First-principles data

Crystal; Space group; System; experiment; Method; Calculated band gap [eV]
Li2CdGeS3Se; Cm; -; -; optPBE-vdW; 1.77
CsRb2Au3Sb2; R-3m; -; -; r²SCAN; 1.36
CdGeP2; P-4m2, no. 115; -; CdGeP2 (I-42d): band gap = 1.8 eV (0 K); HISS+SOC; 0.74
ordered Hf0.25Ti0.5Zr0.25N; P3m1, no. 156; on the lattice of HfTi2MoN4; -; DFT-LDA; 0.00